First-principles data

Calculations on praseodymium disilicide in I4_1/amd with r2SCAN yield a volume of 21.2 Å³/atom.

Calculations on Sr2ZnSi in P2_1/m with r2SCAN yield a volume of 29.5 Å³/atom.